Computed values

Formula & Symmetry & System & Method & Result \\
\hline
AlGa3PAs3 & P3m1 & (11-20) surface plane, film thickness 4.0 Å & HSE06 hybrid DFT & electron affinity 3.49 eV \\
TiSnBa2O6 & Fm-3m & - & rigid-ion Morse (force field) & volume 13.4 Å³/atom \\